| compound | symmetry | functional | result |
|---|---|---|---|
| tetragonal Ag$_2$CuSiSe$_4$ | I-4 | r²SCAN | 400–700 nm absorption cross section per volume of a sphere in water in the small-particle limit 3.9 μm²/μm³; 700–1350 nm absorption cross section per volume of a sphere in water in the small-particle limit 16 μm²/μm³ |
| orthorhombic SbSCl (antimony sulfochloride) | Pnma | r2SCAN+rVV10 | average Bader volume per Sb atom 20.9 Å^3; average Bader volume per S atom 25.7 Å^3; average Bader volume per Cl atom 29.2 Å^3 |